Calculated properties

| Crystal | Symmetry | Theory | E$_f$ [eV atom⁻¹] |
|---|---|---|---|
| cubic Al$_2$Ga$_2$PAs$_3$ | F$\bar{4}$3m, cubic | BEEF-vdW | -0.44 |